DFT results

Formula	Space group	Theory	Remark	Highest Γ-point phonon frequency [cm-1]
ordered AlAs₀.₅Sb₀.₅	P3m1	DFT-LDA	without LO-TO splitting	366